gaseous In(AsH3)⁺, singlet, cation of: (arsine)indium / ωB97X-D3(BJ) / zero-point energy 0.650 eV / lowest harmonic wavenumber 121 cm-1 / highest harmonic wavenumber 2354 cm-1
wurtzite ZnO with 16.7% Mg on the cation sublattice, stress-free, one quasi-random Zn40Mg8O48 cell / r2SCAN+rVV10 (remark: not checked against measurements) / longitudinal sound speed along c at open circuit 6.67 km/s
beta-Si₃N₄ (0001) surface, 6.0 NH₂/nm² + 6.0 NH/nm², reaction N-Hf(C5H5)(NMe2)2* + NH3 + NH3 → N-Hf(C5H5)(NH2)(NMe2)* + HNMe2 + NH3 (co-reactant's ligand exchange; following N-H* + HfCp(NMe2)3 → N-Hf(C5H5)(NMe2)2* + HNMe2; the grafted Hf is bonded to one NH of the surface), 1.50 nm² cell / ωB97M-V//r2SCAN+rVV10 (remark: r2SCAN+rVV10 missed its lab check on barriers) / activation barrier (from the adsorbed state) 1.04 eV / transition-state energy (relative to the separated reactants) 0.26 eV / reverse barrier (from the adsorbed products) 0.64 eV
rocksalt-structured AlN with 33.3% of its cation sites taken by Zn and 16.7% by V, stress-free, one quasi-random Al24Zn16V8N48 cell / DFT-LDA (remark: not checked against measurements) / lattice constant a 4.120 Å
amorphous In-Ga mixed oxide with a molar In-to-Ga ratio of 1:1, Ga atom (bonded to 5 O at 1.86 to 2.05 Å), defect-free, quenched sample 3 / r2SCAN with semicore states (remark: such values missed their lab check; a learned potential made the glass) / quadrupole coupling C_Q of ⁷¹Ga -20.4 MHz
gaseous HfCp2Cl, name: chlorobis(cyclopentadienyl)hafnium / ωB97M-V without VV10//ωB97X-D3(BJ) (remark: not checked against measurements) / mean static electronic polarizability 22.7 Å³
the reaction SiCl3F* → SiCl3* + F* on Si-terminated NiSi2(111) / harmonic transition-state theory on RPBE//rev-vdW-DF2 (remark: only an estimate, as no saddle converged; the reactant is unbound in this method, so this means little) / log10 of the forward rate constant in s⁻¹ (200 °C) 1.8 / log10 of the forward rate constant in s⁻¹ (300 °C) 3.6 / log10 of the forward rate constant in s⁻¹ (400 °C) 4.8
perovskite SrTiO₃:Ba (3 Ba_Sr per 4 f.u.), lowest arrangement found, stress-free, space group Pm, pseudocubic axes a ≤ b ≤ c / DFT-LDA (remark: not checked against measurements; a lower form of the perovskite cell exists) / lattice constant a 3.918 Å / lattice constant b 3.928 Å / lattice constant c 3.928 Å / volume per formula unit 60.45 Å³ / mean bond angle at the anions that join octahedra 174.9 degrees / largest deviation of a cell angle from 90° 0.1 degrees
fluorinated α-Al2O3(0001), with 10.2 F per nm², reaction Al* + 3 F* + 2 SiH4(g) → Al vacancy + AlH2F(g) + 2 SiH3F(g) at a top Al atom (originally bonded to 3 F and 3 O), in a rebuilt form of the surface, 1.37 nm² cell / HSE06-D3(BJ)//r2SCAN+rVV10 (remark: r2SCAN+rVV10 missed its lab check on which materials etch; the starting site has a lower form; the surface has many rebuilt forms, and lower ones may exist) / overall reaction energy per atom removed 5.65 eV
trimolybdenum silicide (space group Pm3̄n, #223), suspended (110)-oriented film, 0.78 nm in thickness,, 9 atomic layers, both faces Si-terminated, 300 K, current along [001] / RPBE on rescaled r2SCAN geometries (remark: not checked against measurements) / ballistic conductance per width (Fermi level shifted by -0.2 eV) 4.06 G₀/nm / ballistic conductance per width (Fermi level shifted by -0.1 eV) 5.03 G₀/nm / ballistic conductance per width (Fermi level shifted by +0.1 eV) 5.43 G₀/nm / ballistic conductance per width (Fermi level shifted by +0.2 eV) 6.21 G₀/nm
Sc₂Ni (space group Fd3̄m, #227), r2SCAN structure / HSE06 + Boltzmann transport with a constant mean free path (remark: the same calculation in r2SCAN missed its lab check) / ordinary weak-field Hall coefficient at 295 K (negative if electron-like) 2.02 ×10⁻¹⁰ m³/C
rock salt magnesium oxide, B interstitial migration, path: the lowest for long-range travel, charge +3 / HSE06 hybrid DFT (remark: not checked against measurements) / lowest principal value of the saddle's elastic dipole less the ground state's orientation average (positive if it expands the crystal) -6.7 eV / middle principal value of the saddle's elastic dipole less the ground state's orientation average (positive if it expands the crystal) 4.6 eV / highest principal value of the saddle's elastic dipole less the ground state's orientation average (positive if it expands the crystal) 20.4 eV